Computed values

## Si0.5Ge0.5(100) surface with OH on the Si atom and H on the Ge atom of every dimer, on alternating sides of the dimer row, etch step (*Ge)2(*GeH)Si(OH) + HF(g) + HF(g) → (*Ge)2SiF(OH) + *GeH2 + HF(g) (HF breaking the Si-Ge dimer bond, with a second HF as the proton's relay), at the Si atom initially bonded to one O (1.66 Å) and three Ge (2.39, 2.39, 2.46 Å), 2.46 Å bond cleaved, 1.22 nm² surface cell
HSE06-D3(BJ)//r²SCAN+rVV10 results
remark: r2SCAN+rVV10 missed its lab check on barriers; a higher saddle may lie on the way; one random arrangement of the alloy
forward barrier from the adsorbed state: 1.71 eV
barrier height relative to the separated reactants: 0.42 eV
backward activation energy Ea,b (adsorbed products as reference): 2.09 eV

## hydroxylated α-cristobalite SiO2(101) (4.9 OH/nm², single silanols), etch step (*CH2)Si(CH3)3 + H2O(g) → *CH3 + Si(CH3)3(OH)(g) (H2O breaking the last Si-C back bond), simulation cell of 1.63 nm²
HSE06-D3(BJ)//r²SCAN+rVV10 results
remark: r2SCAN+rVV10 missed its lab check on barriers
forward barrier from the adsorbed state: 2.21 eV
barrier height relative to the separated reactants: 1.59 eV
backward activation energy Ea,b (adsorbed products as reference): 2.88 eV

## β-phase Si3N4(0001) at coverages of 6.0 NH2 nm⁻² and 6.0 NH nm⁻², reaction Al-N-H* + AlMe3 → Al-N-AlMe2* + CH4 (next cycle's ligand exchange; following N-H* + AlMe3 → N-AlMe2* + CH4 and then N-AlMe2* + NH3 → N-AlMe(NH2)* + CH4 and then N-AlMe(NH2)* + NH3 → N-Al(NH2)2* + CH4; the grafted Al is bonded to one N and two NH2 of the surface), in-plane supercell area of 1.50 nm²
HSE06-D3(BJ)//r²SCAN+rVV10 results
remark: r2SCAN+rVV10 missed its lab check on barriers; other bonds change too
forward barrier from the adsorbed state: 1.12 eV
ETS relative to the separated reactants: -0.71 eV
reverse energy barrier from the product state before desorption: 1.87 eV

## H/Ge(111) at a coverage of one H on every top-layer Ge atom, etch step (*Ge)SiI3 → *GeI + SiI2(g) (SiI2 leaving), simulation cell of 1.25 nm²
HSE06-D3(BJ)//r²SCAN+rVV10 with a ωB97M-V cluster correction results
remark: r2SCAN+rVV10 missed its lab check on barriers
energy barrier: 1.55 eV
backward activation energy Ea,b (adsorbed products as reference): 0.52 eV
overall reaction barrier, taken as the greatest climb from any state to a later one on the energy profile including desorption: 1.80 eV

## Si(111) surface with each topmost Si atom capped by a single OH, etch step (*Si)3Si(OH) + HF(g) + H2O(g) → (*Si)3SiF + H2O(g) + H2O(g) (HF replacing OH, with H2O as the proton's relay), simulation cell of 1.15 nm²
HSE06-D3(BJ)//r²SCAN+rVV10 with a CCSD(T) cluster correction results
remark: r2SCAN+rVV10 missed its lab check on barriers; a higher saddle may lie on the way
forward barrier from the adsorbed state: 1.06 eV
barrier height relative to the separated reactants: -0.41 eV
backward activation energy Ea,b (adsorbed products as reference): 0.95 eV
overall reaction barrier, taken as the greatest climb from any state to a later one on the energy profile including desorption: 1.18 eV

## AlN(10-10) with adsorbed OH (one per top Al) and H (one per top N), reaction O-H* + Si2Cl6 → O-Si(SiCl3)Cl2* + HCl (first ligand exchange; SiCl3 = trichlorosilyl), A = 0.93 nm² per surface cell
RPBE//r²SCAN+rVV10 results
remark: r2SCAN+rVV10 missed its lab check on barriers; a barrierless path may exist; a lower path may exist
energy barrier from a local minimum to a saddle point, largest along the path: 0.40 eV
transition state energy with respect to the isolated reactants: 1.17 eV
reverse barrier (largest rise from a minimum to a saddle): 0.61 eV
energetic span of the reaction path, desorption included (largest rise from any state to a later one): 1.17 eV